First-principles data

Q: What does SCAN+rVV10 give for a substitutional Br impurity at the Te site in ordered Mg0.75Hg0.25Te in No. 215 (on 1 of 16 sublattice sites) (remark: doubtful: it includes the strain energy of another functional's geometry)?
A: The energy of substitution is -0.2 eV.

Task: estimate the BLYP result for a neutral Cu-on-Cr antisite defect in Cr4CuS8Zn in No. 119 (periodic cell with 28 atoms).
Answer: density of states N(E) averaged over approximately EF ± 0.4 eV 0.397 states/eV per atom, spin polarization near EF 63.87 %, net μ_spin per cell 17.12 μB and maximum spin magnetic moment on a single atom 2.824 μB